Simulation summary

Q: What does r2SCAN+rVV10 give for NaInGe2Cl6 in #15?
A: The mean Bader basin volume (Na) is 10.1 Å³, the mean Bader basin volume (In) is 31.4 Å³, the mean Bader basin volume (Ge) is 21.0 Å³ and the mean Bader basin volume (Cl) is 32.3 Å³.

Task: estimate the r2SCAN meta-GGA result for Y4AlN3 in #194.
Answer: mean Bader basin volume (Y) 14.4 Å³, mean Bader basin volume (Al) 33.3 Å³ and mean Bader basin volume (N) 16.3 Å³

Q: What does r2SCAN meta-GGA give for Sr2CaRhO6 in Fm-3m?
A: The mean Bader basin volume (Sr) is 17.6 Å³, the mean Bader basin volume (Ca) is 10.1 Å³, the mean Bader basin volume (Rh) is 9.1 Å³ and the mean Bader basin volume (O) is 13.9 Å³.

Task: estimate the r2SCAN meta-GGA result for VNi3Pt12 in #123.
Answer: mean Bader basin volume (V) 8.9 Å³, mean Bader basin volume (Ni) 9.9 Å³ and mean Bader basin volume (Pt) 16.0 Å³

Q: What does r2SCAN meta-GGA give for Ag3ZnAl4 in #71?
A: The mean Bader basin volume (Ag) is 23.3 Å³, the mean Bader basin volume (Zn) is 15.8 Å³ and the mean Bader basin volume (Al) is 12.9 Å³.

Q: What does r2SCAN meta-GGA give for Y2Ru5Zn5 in Pmmm?
A: The mean Bader basin volume (Y) is 15.5 Å³, the mean Bader basin volume (Ru) is 19.6 Å³ and the mean Bader basin volume (Zn) is 13.8 Å³.

Task: estimate the r2SCAN+rVV10 result for Y6IrCl10 in #2.
Answer: mean Bader basin volume (Y) 15.6 Å³, mean Bader basin volume (Ir) 36.8 Å³ and mean Bader basin volume (Cl) 32.9 Å³

Task: estimate the r2SCAN+rVV10 result for Rb3Tl2Cl3F2 in I4/mmm.
Answer: mean Bader basin volume (Rb) 28.6 Å³, mean Bader basin volume (Tl) 35.3 Å³, mean Bader basin volume (Cl) 38.9 Å³ and mean Bader basin volume (F) 16.9 Å³